Simulation summary

r2SCAN+rVV10 gives CuAl2 [I4/mmm] a density of states within about 0.2 eV of the Fermi level of 0.366 states/eV per atom.

PBE gives B2 ruthenium monoaluminide (ε_biax = +2% in the (111) plane, all other strains zero) a density of states within about 0.2 eV of the Fermi level of 0.827 states/eV per atom and a mean Fermi velocity of 5.364 10⁵ m/s.